DFT results

beta-HgB4O7, point defect Vac(B)^0 (site 2 of 2), 48-atom cell | r²SCAN+rVV10 | net spin moment of the cell: 3 μB | largest spin moment on one atom: 0.575 μB
MgHfPt2Bi2 (Fdd2), neutral Hf interstitial, 24-atom cell, from the pure elements | r2SCAN | formation energy: 2.86 eV
CaN6 (No. 70) | r2SCAN | volume: 13.2 Å³ per atom
U3Sb4 (I-43d), Zr substituting for U, 1 in 12 | LDA (remark: doubtful: the moment doesn't fit the electron count, so bands are partly filled on this k-mesh) | net spin moment of the cell: 21.5 μB | largest spin moment on one atom: 1.817 μB
La2Rh2In (No. 64) | PBEsol | density of states within about 0.4 eV of the Fermi level: 0.760 states/eV per atom
ordered In0.8Al0.2P0.8As0.2 (No. 119) | r2SCAN | volume: 25.1 Å³ per atom
ordered K2.5Rb0.5AuBr2 (No. 5) | MACE-MPA-0 (machine-learned potential) | shear modulus (Hill average): 6.65 GPa | Young's modulus (Hill average): 17.20 GPa | highest zone-centre vibration of the computed cell: 123.3 cm⁻¹ | energy of mixing from Rb3AuBr2 and K3AuBr2 in the Immm structure: 1.181 meV/atom | Poisson's ratio (Hill average): 0.293 | longitudinal speed of sound in a polycrystal: 2.524 km/s
PtCu6 (No. 139) | r2SCAN | formation energy: -0.04 eV per atom
ordered La2Te2.75S0.25 (No. 5) | PET-OMat-S+D3(BJ) (machine-learned potential) | formation energy: -1.54 eV per atom
Li8IrO6 (R-3), Pb substituting for Li (4-fold site), 12.5% Pb | r2SCAN | density of states within about 0.4 eV of the Fermi level: 0.001 states/eV per atom | net spin moment of the cell: 0.000 μB | largest spin moment on one atom: 0.000 μB
SrMg2In6 (No. 71), (100) surface plane, 8.9 Å film | WC | work function: 3.40 eV
SrPtAu11 (P-1), Pd substituting for Au (next to 11 Au, 1 Pt and 1 Sr), 1 in 22 | PBEsol | substitution energy: -0.05 eV